Br6 Cs1 In2 Pu1 (space group P1) was studied in r²SCAN+U, where its valence band edge splitting ΔE_v between spin channels equals 0.10 eV and its fully spin-polarised energy range at the bottom of the conduction band equals 1.65 eV.
Cs2 O12 Pu1 U3 (space group R-3m) was studied in r²SCAN+U, where its valence band edge splitting ΔE_v between spin channels equals 0.75 eV and its fully spin-polarised energy range at the bottom of the conduction band equals 0.02 eV.
Within r²SCAN+U, BaCrF4 (space group C2/m) is found to have a valence band edge splitting ΔE_v between spin channels of 3.60 eV and a fully spin-polarised energy range at the bottom of the conduction band of 0.30 eV.
Within r²SCAN+U, Cl6 Li2 Mn1 (space group P21/c) is found to have a valence band edge splitting ΔE_v between spin channels of 0.01 eV and a fully spin-polarised energy range at the bottom of the conduction band of 1.80 eV.
Au1 Br6 Mn1 Na2 (space group P1) was studied in r²SCAN+U+rVV10, where its valence band edge splitting ΔE_v between spin channels equals 0.11 eV and its fully spin-polarised energy range at the bottom of the conduction band equals 3.01 eV.
Ba2PuO2(PO4)2 (space group C2/m) was studied in r²SCAN+U, where its valence band edge splitting ΔE_v between spin channels equals 0.05 eV and its fully spin-polarised energy range at the bottom of the conduction band equals 0.33 eV.
Np2O2BrCl (space group P4mm) was studied in r²SCAN+U, where its valence band edge splitting ΔE_v between spin channels equals 2.87 eV and its fully spin-polarised energy range at the bottom of the conduction band equals 0.32 eV.
Ba2 O6 U1 Y1 (space group I4/m) was studied in r²SCAN+U, where its valence band edge splitting ΔE_v between spin channels equals 1.32 eV and its fully spin-polarised energy range at the bottom of the conduction band equals 0.14 eV.
C30H24CoN4O14 (space group P-1) was studied in r²SCAN+rVV10, where its valence band edge splitting ΔE_v between spin channels equals 0.44 eV and its fully spin-polarised energy range at the bottom of the conduction band equals 0.10 eV.
C8H24Cl2CuN4O8 (space group P-1) was studied in r²SCAN+rVV10, where its valence band edge splitting ΔE_v between spin channels equals 0.94 eV and its fully spin-polarised energy range at the bottom of the conduction band equals 3.09 eV.
Within r²SCAN+U+rVV10, ungemachite (K3Na8Fe(NO3)2(SO4)6·6H2O) is found to have a valence band edge splitting ΔE_v between spin channels of 0.00 eV and a fully spin-polarised energy range at the bottom of the conduction band of 1.65 eV.
Within r²SCAN, Eu2Mo3O12 (space group C2/c) is found to have a valence band edge splitting ΔE_v between spin channels of 0.14 eV and a fully spin-polarised energy range at the bottom of the conduction band of 3.16 eV.
Within r²SCAN, Cl4 Gd1 Li1 (space group I41/a) is found to have a valence band edge splitting ΔE_v between spin channels of 0.02 eV and a fully spin-polarised energy range at the bottom of the conduction band of 1.27 eV.
C12H24CoN18O10 (space group P-1) was studied in r²SCAN+rVV10, where its valence band edge splitting ΔE_v between spin channels equals 0.67 eV and its fully spin-polarised energy range at the bottom of the conduction band equals 0.14 eV.
Within r²SCAN+U, Ac2 Co1 O5 Rb1 (space group P4/mbm) is found to have a valence band edge splitting ΔE_v between spin channels of 0.02 eV and a fully spin-polarised energy range at the bottom of the conduction band of 0.05 eV.
Al2 O5 V1 (space group Cmcm) was studied in r²SCAN+U, where its valence band edge splitting ΔE_v between spin channels equals 1.56 eV and its fully spin-polarised energy range at the bottom of the conduction band equals 0.86 eV.